[rVV10] rhombohedral ScSnSbTe4 (#160), under uniaxial strain of -2% in the [0001] direction: volume = 32.4 Å³/atom